First-principles data

- Si (space group Fd-3m), vacancy-type Frank partial with interstitial C at its core,, Burgers vector 1/3⟨111⟩, line along ⟨110⟩, fault plane (111), core structure: 5/7 ring, with every atom fourfold, one defect per 15.4 Å of line: dielectric-dependent r2SCAN hybrid on r2SCAN geometries (remark: the same calculation in r2SCAN missed its lab check) binding energy to the dislocation (positive if they attract, charge 0) 2.65 eV
- SiC (space group F-43m), Mg_Si substitutional defect at a 30° Shockley partial with Si core, Burgers vector 1/6⟨112⟩, line along ⟨110⟩, glide plane (111), core structure: glide set, with its core atoms paired along the line, one defect per 12.3 Å of line: r²SCAN (remark: this method missed its lab check in Si) binding energy to the dislocation (positive if they attract, Fermi level at mid-gap, charge 0 at the core and -1 in the bulk) 2.34 eV, binding energy to the dislocation (positive if they attract, charge 0) 2.67 eV, binding energy to the dislocation (positive if they attract, charge -2) 0.94 eV
- AlN (space group P63mc), Y substituting for Al at a c-type threading screw dislocation (TSD), Burgers vector [0001], line along [0001], lowest core structure found, one defect per 10.0 Å of line: HSE06 on r2SCAN geometries (remark: the same calculation in r2SCAN missed its lab check in Si) binding energy to the dislocation (positive if they attract, Fermi level 1.8 eV above the valence band) 4.06 eV, binding energy to the dislocation (positive if they attract, Fermi level 3.94 eV above the valence band) 4.60 eV
- Ta (space group Im-3m), Ta-site Al impurity at the edge dislocation (b = 1/2⟨111⟩), Burgers vector 1/2⟨111⟩, line along ⟨112⟩, glide plane (110), one defect per 8.0 Å of line: RPBE on PBEsol geometries (remark: the same calculation in r2SCAN missed its lab check) binding energy to the dislocation (positive if they attract) 0.46 eV
- InP (space group F-43m), Cu interstitial at the In-core 90° Shockley partial dislocation, Burgers vector 1/6⟨112⟩, line along ⟨110⟩, glide plane (111), core structure: glide set, with the double-period reconstruction, one defect per 16.7 Å of line: HSE06 on r2SCAN geometries (remark: the same calculation in r2SCAN missed its lab check in Si; includes the potential of a charged line, which depends on the cell) binding energy to the dislocation (positive if they attract, Fermi level 0.82 eV above the valence band) 0.80 eV, binding energy to the dislocation (positive if they attract, Fermi level 1.35 eV above the valence band) 0.80 eV
- GaSb (space group F-43m), Fe_Ga substitutional defect at a 30° Shockley partial with Ga core, Burgers vector 1/6⟨112⟩, line along ⟨110⟩, glide plane (111), core structure: glide set, with its core atoms paired along the line, one defect per 17.3 Å of line: r²SCAN (remark: this method missed its lab check in Si) binding energy to the dislocation (positive if they attract, charge 0) 0.15 eV
- GaN (space group P63mc), Be interstitial at the a+c mixed threading dislocation core, Burgers vector 1/3⟨11-23⟩, line along [0001], glide plane (1-100), lowest core structure found, one defect per 10.4 Å of line: HSE06 on r2SCAN geometries (remark: the same calculation in r2SCAN missed its lab check in Si; may not be converged with the cell's size; the clean core glided as it trapped holes) binding energy to the dislocation (positive if they attract, Fermi level 1 eV above the valence band) 3.64 eV, binding energy to the dislocation (positive if they attract, Fermi level 2.79 eV above the valence band) 5.99 eV
- Mo (space group Im-3m), Rh substituting for Mo at a ⟨100⟩ edge dislocation, Burgers vector ⟨100⟩, line along ⟨011⟩, glide plane (011), one defect per 8.9 Å of line: GGA-PBEsol (remark: the same calculation in r2SCAN missed its lab check in other metals) binding energy to the dislocation (positive if they attract) 1.43 eV